Calculated properties

Q: What does transition-state theory with Eckart tunneling on PBE0-D3(BJ)//ωB97X-D3(BJ) give for the gas-phase silylation W((CH3)3CN)2(N(CH3)2)2 + Si2H6 → W((CH3)3CN)2(N(CH3)2)(SiH3) + SiH3N(CH3)2 (remark: not checked against measurements)?
A: The log₁₀[k<sub>∞</sub>(100 °C)/(cm³ molec⁻¹ s⁻¹)] is -27.2, the log₁₀[k<sub>∞</sub>(200 °C)/(cm³ molec⁻¹ s⁻¹)] is -25.0, the log₁₀[k<sub>∞</sub>(300 °C)/(cm³ molec⁻¹ s⁻¹)] is -23.5 and the log₁₀[k<sub>∞</sub>(400 °C)/(cm³ molec⁻¹ s⁻¹)] is -22.5.

Q: What does r²SCAN give for CdTe (F-43m) (in tension along [221], other stresses relaxed)?
A: The dilatation at 1% applied strain in tension is 0.4 %, the dilatation at 2.5% applied strain in tension is 0.9 %, the dilatation at 5% applied strain in tension is 1.7 %, the dilatation at 7.5% applied strain in tension is 2.5 %, the dilatation at 10% applied strain in tension is 3.1 % and the dilatation at 12.5% applied strain in tension is 3.5 %.

Task: estimate the r²SCAN+rVV10 result for Cu<sub>2</sub>O(111) (initially clean) + 9.7 HBr(ads) per nm² (1.24 nm² surface cell) (remark: a rebuilt layer, which a real surface needn't reach).
Answer: initial-state mean Bader charge of the surface copper atoms that go on to bond 1 added Br 0.43 e, final-state mean Bader charge of surface copper bonded to 1 added Br 0.49 e, mean length of the intact back bonds to Cu, O before the modification (surface Cu bonded to 1 Br of the added atoms) 2.314 Å and mean length of the intact back bonds to Cu, O after the modification (surface Cu bonded to 1 Br of the added atoms) 2.409 Å

Q: What does ωB97X-D3(BJ) give for the gas-phase protolysis SiH(N(CH3)2)3 + CH3OH → Si(N(CH3)2)3(OCH3) + H2?
A: The molar reaction entropy Δ<sub>r</sub>S at T = 298 K and p = 1 bar is -49.2 J/(mol K) and the zero-point energy correction to the reaction enthalpy is -16.2 kJ mol⁻¹.

Q: What does one-shot HSE06 on r²SCAN+rVV10 orbitals and geometries give for a free-standing (011) film of 12 cation layers cut from polar orthorhombic (Pca21) HfO2 (polar axis c, bare) (remark: not checked against measurements; it may have no barrier to the lower form; only metastable; the k-mesh can miss a band edge)?
A: The E<sub>ea</sub> relative to the bulk conduction-band edge (positively polarised face) is -0.84 eV.

Task: estimate the BEEF-vdW on rev-vdW-DF2 geometries result for an ordered monolayer of the phosphonic acid C10H6F17O3P (R-PO(OH)2 → RPO3H* + H*, R = 1H,1H,2H,2H-perfluorodecyl, H* on a surface anion) on bare tetragonal SrTiO3(001), TiO2-ended (areal density 1.65 nm⁻², 1-molecule supercell) (remark: not checked against measurements).
Answer: reaction energy per molecule relative to the uncoated surface and gas-phase molecules (negative = favorable) -3.42 eV

Q: What does ωB97M-V//ωB97X-D3(BJ) give for the gas-phase protolysis RhCl(CO)2 + HBr → RhBr(CO)2 + HCl (remark: this method missed its lab check on transition metals' reaction enthalpies)?
A: The ΔH of reaction at 298 K is -17.8 kJ mol⁻¹, the Gibbs free energy change for the reaction at 100 °C and 1 bar is -16.9 kJ mol⁻¹, the Gibbs free energy change for the reaction at 200 °C and 1 bar is -16.6 kJ mol⁻¹, the Gibbs free energy change for the reaction at 300 °C and 1 bar is -16.2 kJ mol⁻¹ and the Gibbs free energy change for the reaction at 400 °C and 1 bar is -15.8 kJ mol⁻¹.

Q: What does r²SCAN give for an O atom (bonded to 3 In; 3.95 Å from the defect) at an O vacancy with one H 4.0 Å away (charge -1; as H on metal; the missing O was bonded to 4 In; the metals nearest to the vacant site are In at 1.7 Å, In at 1.9 Å, In at 2.0 Å, Zn at 3.7 Å and Ga at 3.8 Å) in amorphous mixed oxide of indium, gallium and zinc in the atomic proportions 4:1:1 (remark: not checked against measurements; a learned potential made the glass; metals trap two of the electrons, and in HSE06 such forms are almost never as stable as charge +1; without the cell's charged background, about 0.2 eV higher per unit of positive charge; with the core hole its sign may differ)?
A: The ΔE<sub>B</sub>(O 1s, initial state) with respect to the pristine-film O average is -0.37 eV and the initial-state oxygen 1s core-electron binding energy minus that of the same atom without the defect is -0.08 eV.

Task: estimate the DD-RSH-CAM result for vanadium (V, which isn't a vacancy) on Al's site in InAl7N8 (Cm) (an ordered alloy, on the 4b site with 4 N neighbours at a mean 1.90 Å) (remark: this method missed its lab check).
Answer: most positive stable charge state 2 e and minimum stable charge state -1 e

Task: estimate the GGA-PBEsol result for the band of the O-H stretch of OH bonded to Hf and Si (one mode per cell) at the reacting site before the step O-Hf(OMe)3* → O-HfH(OMe)2* + H2C=O (earlier: Hf(OMe)4 monomer binds at O-H and loses OMe as MeOH) on α-cristobalite SiO2(101) with 4.9 single silanols per nm² (1.6 nm² cell) (remark: not checked against measurements).
Answer: IR intensity per cell with the field normal to the surface 43 km/mol

Task: estimate the rev-vdW-DF2 result for the reaction AlH(CH3)2* → Al(CH3)2* + H* on Al/Co-terminated CoAl(110) precovered with 6.6 CH3 per nm² (0.91 nm² cell) (remark: this method missed its lab check on clean surfaces' barriers; the layer rearranges into a higher form than its reference, and a lower one may exist).
Answer: forward activation barrier from the adsorbed reactant 0.13 eV

Q: What does transition-state theory on RPBE//r²SCAN+rVV10 give for the etch step (*N)Si(OH)3 + H2O(g) → *NH + Si(OH)4(g) (H2O breaking the last Si-N back bond, with a neighbouring group of the surface as the proton's relay; once the site has reacted with 2 H2O) on amorphous Si<sub>3</sub>N<sub>4</sub> with NH<sub>2</sub> and NH surface densities of 4.3 and 4.3 nm⁻² (initial d(Si-O) = 1.63, 1.64, 1.64 Å and d(Si-N) = 1.71 Å at the reacting Si, 1.71 Å bond broken, cell area 1.16 nm²) (remark: r2SCAN+rVV10 missed its lab check on barriers; a lower path may exist; its edge-sharing tetrahedra may be unusually reactive; one patch of a glass that a learned potential made; one site of one small amorphous model; the surface is metastable, as it has a lower form)?
A: The decadic logarithm of the barrier-crossing frequency per vacant site in s⁻¹ from the gas at 1 Torr and 25 °C is -60.2, the decadic logarithm of the barrier-crossing frequency per vacant site in s⁻¹ from the gas at 1 Torr and 250 °C is -33.5 and the decadic logarithm of the barrier-crossing frequency per vacant site in s⁻¹ from the gas at 1 Torr and 600 °C is -19.1.

Task: estimate the PBE0-D3(BJ)//ωB97X-D3(BJ) result for the reactant complex of the gas-phase oxidative addition Rh(acac)(CO) + PH3 → RhH(acac)(PH2)(CO) (singlet; acac: acetylacetonate) (remark: not checked against measurements).
Answer: H(298 K) − ΣH(free reactants, 298 K) -196.0 kJ mol⁻¹

Q: What does r²SCAN+rVV10 give for SiH<sub>2</sub>Cl<sub>2</sub> on hydroxylated α-Al<sub>2</sub>O<sub>3</sub>(1-102) (4.1 terminal OH, 4.1 bridging OH per nm²) (molecular adsorption, coverage 0.82 nm⁻²) (remark: at best metastable, as a reacted form is lower in r2SCAN+rVV10)?
A: The net atoms-in-molecules (Bader) charge on the adsorbate is -0.01 e and the ΔE<sub>vac</sub> on adsorption is 0.28 eV.

Task: estimate the r²SCAN result for Au_i in amorphous Ta<sub>40</sub>W<sub>35</sub>Si<sub>25</sub> (geometry-optimized from the largest cavities, site average) (remark: not checked against measurements; a learned potential made the glass; the glass settled further at some sites).
Answer: incorporation energy with respect to bulk Au 1.24 eV

Task: estimate the HSE06 on r²SCAN+rVV10 geometries result for Sc-doped polar orthorhombic HfO<sub>2</sub> (Pca2₁) with Sc on 6.25% of cation sites and charge-compensating vacancies on 1.56% of O sites (in-plane lattice fixed to the polar phase's (111) plane at -2% biaxial strain, most stable orientation of this phase, one Hf<sub>30</sub>Sc<sub>2</sub>O<sub>63</sub> special quasirandom structure) (remark: not checked against measurements).
Answer: calculated E<sub>g</sub> (counting any defect levels) 5.02 eV

Q: What does rev-vdW-DF2 give for the reaction SiH3N(CH3)2* → N(CH3)2* + SiH3* on Si-terminated C54-TiSi2(111) precovered with 8.8 Br per nm² (1.36 nm² cell) (remark: this method missed its lab check on clean surfaces' barriers; the layer has a lower arrangement that the search missed; the surface itself rearranges; the layer rearranges into a higher form than its reference, and a lower one may exist; the search may have missed a lower arrangement of the layer; may include a further rebuilding of the surface; the layer is metastable; only an estimate, as no saddle converged; it binds differently on the clean surface; the clean surface's value is doubtful)?
A: The transition-state energy relative to that on the clean surface, both referenced to the gas phase is 2.23 eV.

Task: estimate the ωB97M-V//ωB97X-D3(BJ) result for the reactant complex for gas-phase abstraction from Hf(CH<sub>3</sub>O)<sub>4</sub> by atomic fluorine to give Hf(CH<sub>3</sub>O)<sub>3</sub>(HCHO) and HF (multiplicity: doublet) (remark: not checked against measurements).
Answer: H(298 K) − ΣH(free reactants, 298 K) -226.3 kJ mol⁻¹

Q: What does LAK with a full core hole on r²SCAN geometries give for an O atom (neighbours Zn at 1.95 Å (which has 4 O), Zn at 2.00 Å (4 O), In at 2.10 Å (5 O), Zn at 2.45 Å (3 O); 3.34 Å from the defect) at an O vacancy (charge 0; the missing O was bonded to 1 In and 2 Zn; nearest metals Zn at 1.6 Å, Zn at 1.6 Å, In at 1.9 Å, Zn at 3.3 Å and Zn at 3.4 Å) in amorphous indium-zinc oxide (1:2 In:Zn) (remark: such values missed their lab check; a learned potential made the glass)?
A: The chemical shift of the O K absorption edge onset vs. the same atom with the defect absent is -0.36 eV and the change in oxygen K-edge X-ray absorption centroid energy from that of the same atom without the defect is 0.03 eV.

Q: What does rev-vdW-DF2 give for the reaction SiH3N(CH3)2* → SiH2N(CH3)2* + H* on Si-terminated tetragonal WSi2(112) precovered with 9.6 CO per nm² (1.24 nm² cell) (remark: the layer has a lower arrangement that the search missed; the barrier may be far too high, as the path may not begin at the reactant's lowest pose; the saddle has no imaginary mode on a rigid slab; the surface itself rearranges; counts from the reactant's rearranged layer; the search may have missed a lower arrangement of the layer; may include a further rebuilding of the surface; the layer is metastable)?
A: The length of the breaking Si-H bond in the transition state is 2.26 Å, the q<sub>ads</sub>(TS), net Bader charge is 0.03 e and the ZPE correction to E<sub>a</sub>,fwd is -0.03 eV.

Q: What does r²SCAN give for the recoil ejection of MoO from the surface of monolayer MoS<sub>2</sub> containing O_S substitutional defects at 8.6 nm⁻² (outward-normal kick to the whole MoO group incl. shared ligands, 3 Mo-S, 2 Mo-O and 2 O-Mo bonds to the surface, Mo 1.63 Å below the highest atom, 1.40 nm² cell, 0 K)?
A: The mean molybdenum-sulfur bond length to the surface before the kick is 2.41 Å, the mean molybdenum-oxygen bond length to the surface before the kick is 2.15 Å, the mean oxygen-molybdenum bond length to the surface before the kick is 2.14 Å, the intra-group Mo-O bond length in the unkicked structure is 2.07 Å, the initial net Bader charge of the group is 0.54 e and the pre-recoil Bader charge Q<sub>B</sub> of the Mo that receives the kick is 1.48 e.

Task: estimate the RPBE//r²SCAN+rVV10 result for the etch step (*Si)2(*SiH)Si• + CCl4(g) → (*Si)2(*SiH)SiCl + CCl3(g) (the dangling bond taking Cl from CCl4) on Si(100)-2×1 with the dangling bond of every dimer atom saturated by one H (1.18 nm² surface cell) (remark: r2SCAN+rVV10 missed its lab check on barriers; no saddle was found; semilocal DFT tends to lower or remove radicals' barriers; the barrier from the intact adsorbed state is unknown).
Answer: overall energy barrier (largest increase from any state to a subsequent one, including desorption) 0.00 eV

Q: What does HSE06 give for an As vacancy near the interface of pseudomorphic Al0.25Ga0.75As on GaAs(001) (9.2 Å into the GaAs from interface 1, at a site bonded to 4 Ga) (remark: one site in one model; one charge is only metastable; this method missed its lab check)?
A: The ΔQ between the relaxed geometries of charge states +3 and +1 is 14.7 amu^½ Å.

Q: What does B3LYP-D4/C-PCM give for intermediate 2 of the aqueous Zr(OH)F<sub>2</sub>-OZr(OH)<sub>3</sub> + H<sub>3</sub>PO<sub>4</sub> reaction (Zr-O bond breaking, cluster model of ZrO<sub>2</sub>) (3 further explicit waters, etchant at 1 mol/L, a path on which the metal first binds the new group; at this point: with the bond whole and a new group other than water on the metal)?
A: The zirconium–oxygen separation along the bond to the leaving group is 2.225 Å.

Q: What does rev-vdW-DF2 give for the reaction IrCp(CO)2* → Ir(CO)2* + (Cp)* on Ir(211) precovered with 5.5 H per nm² (surface cell area 1.82 nm²) (remark: this method missed its lab check on clean surfaces' barriers; the saddle is mainly another motion than the bond's breaking)?
A: The transition-state energy referenced to the vapour-phase reactant is -3.46 eV.

Q: What does B3LYP-D4/C-PCM give for the first transition state in the aqueous cleavage of the Si-Ge bond of Si(OH)F2-GeH3 (a cluster model of SiGe) by OH⁻ (3 further explicit waters, etchant at 1 mol/L, associative path; at this point: Si-O forms and 2 H transfers)?
A: The silicon–germanium separation along the bond to the leaving group is 2.374 Å, the magnitude of the imaginary wavenumber is 587 cm⁻¹, the bond-forming Si–O distance is 2.327 Å and the bond angle between the attacking and departing groups is 81 °.

Q: What does PBEsol ΔSCF on r²SCAN+rVV10 geometries give for a surface Si atom (bonded to Si and 2 Ge, and to Cl of the adsorbate; 0.4 Å below the adsorbate-free surface's top heavy atom) beside reacted TiCl4 (split into Cl3Ti (on Ge and Si) and Cl (on Si)) on clean, dimerized Si<sub>0.5</sub>Ge<sub>0.5</sub>(100) with p(2x2) dimer buckling (areal coverage of 0.82 per square nanometer) (remark: its lab check passed, but had no case like this; one random arrangement of the alloy; other products may be lower)?
A: The binding energy E<sub>b</sub> of the silicon 2p3/2 level with respect to the vacuum level of the surface without adsorbates (calibrated to one measured line) is 104.78 eV and the silicon 2p3/2 core-electron binding energy shift (ΔCEBE) from the same level in the substrate is 0.49 eV.

Q: What does harmonic transition-state theory on RPBE//rev-vdW-DF2 give for the reaction Al(CH3)3* → Al(CH3)2* + CH3* on Al-terminated RuAl(100) precovered with 2.5 (EtCp) per nm² (surface cell area 1.61 nm²) (remark: the layer rearranges into a higher form than its reference, and a lower one may exist; an adsorbed state may be short-lived; the barrier may be far too high, as the path may not begin at the reactant's lowest pose; the saddle has no imaginary mode on a rigid slab; the search may have missed a lower arrangement of the layer)?
A: The log10 of the reverse rate constant in s⁻¹ at 300 °C, per site at unit coverages is 11.4.

Task: estimate the HSE06 result for the N-N pair (N<sub>i</sub>–N<sub>i</sub>) in wurtzite AlN (charge -1, spin 1/2, about C1 symmetry, nucleus: Al with 5 N at 1.90 to 2.00 Å, 1.91 Å from the atom with the most spin).
Answer: spin-up minus spin-down electron count in the atom's Voronoi cell 0.007 electrons, s-projected spin magnetization within the atom's PAW sphere 0.001 electrons, integrated p spin density inside the atomic PAW sphere 0.004 electrons and integrated d spin density inside the atomic PAW sphere 0.003 electrons

Q: What does r²SCAN give for Ar in an interstitial position (Ar<sub>i</sub>) in AlRh (Pm-3m) (in equilibrium with argon at 1 bar, assuming no compound precipitates) (remark: not checked against measurements; the small cell strains the interstitial, raising its energy)?
A: The log10 of the argon solubility (atoms per host atom) at 100 °C is -187.4, the log10 of the argon solubility (atoms per host atom) at 400 °C is -106.7 and the log10 of the argon solubility (atoms per host atom) at 800 °C is -69.3.

Task: estimate the HSE06 result for interstitial H near the interface of orthorhombic HfO2(100) on amorphous SiO2 (6.4 Å into the amorphous SiO2 from interface 1, bonded to 1 O at charge +1, bonded to 1 Si at charge -1) (remark: one site in one model; a metastable level; the H stays a proton, with its electrons on the stack's own atoms; its depth differs with its charge; this method missed its lab check).
Answer: (0/-1) charge transition level above the VBM of orthorhombic HfO<sub>2</sub> 3.73 eV, (0/-1) defect level below E<sub>C</sub> of o-HfO<sub>2</sub> 2.30 eV, trap energy E<sub>T</sub> − E<sub>V</sub> for the 0/-1 transition, with respect to the a-SiO<sub>2</sub> valence band 4.19 eV and depth of the (0/-1) defect level below the conduction band edge of amorphous SiO<sub>2</sub> 3.28 eV

Task: estimate the transition-state theory on RPBE//r²SCAN+rVV10 result for the reaction Si3H8(g) → Si3H7* + H* (dissociative adsorption) at the two atoms of one dimer (bare Ge and bare Ge) on bare germanium (001) wafer surface, 2×1 reconstructed (2.56 nm² surface cell) (remark: r2SCAN+rVV10 missed its lab check on barriers).
Answer: log10 of the number of barrier crossings per second per free site from the gas at 1 Torr, 300 °C -7.4, log10 of the number of barrier crossings per second per free site from the gas at 1 Torr, 400 °C -6.3 and log10 of the number of barrier crossings per second per free site from the gas at 1 Torr, 500 °C -5.5